{"formula": "Cu5Si", "sg": "P-62m", "case": "-3% uniaxial strain along [11-20], other dimensions held", "xc": "HSE06", "remark": "without LO-TO splitting", "highest zone-center phonon [cm⁻¹]": 286}